## InGaZnO4 (amorphous), O atom (bonded to 2 In and 1 Zn; 3.23 Å from the defect) at an O vacancy holding one H (charge +1; as H on metal; the missing O was bonded to 1 In, 1 Ga and 1 Zn; nearest metals Zn at 1.9 Å, Ga at 2.0 Å, In at 2.2 Å, Ga at 2.6 Å and Ga at 2.9 Å)
LAK on r2SCAN geometries results
remark: such values missed their lab check; a learned potential made the glass
NQCC C_Q for ¹⁷O: 5.27 MHz